[r2SCAN+rVV10] OH/H-terminated Si(100)-(2×1) (one of each per dimer, all OH on the same side of the dimer row), band of the Si-O stretch of O bonded to Hf and Si (mixed with the Hf-O stretch of O bonded to Hf and Si; one mode per cell) at the reacting site after the step O-H* + HfCl4 → O-HfCl3* + HCl, 1.2 nm² surface cell (remark: the product may have lower forms): harmonic wavenumber = 961 cm-1, harmonic wavenumber with D in place of H = 963 cm-1